Calculated properties

According to MACE-MPA-0 (machine-learned potential), Cu4Li3NaO4 (space group Imm2, #44) has a volume of 13.1 Å³/atom.
According to GGA-PBE, a N-for-S substitution (N_S) in wurtzite ZnS (space group P63mc, #186) (1 in every 18 substituted) (remark: doubtful) has a net spin moment of the cell of 0.191 μB and a largest spin moment on one atom of 0.032 μB.
At the DFT-LDA level, Co6MgSi2Ge4 (space group P-6m2, #187) (remark: doubtful: it includes the strain energy of another functional's geometry) shows a formation energy of -0.30 eV/atom.
At the r2SCAN+rVV10 level, a sheet of Sn2SSe3 (space group Pm) (2 layers) shows a hole mass (harmonic mean over directions) of 0.400 m_e.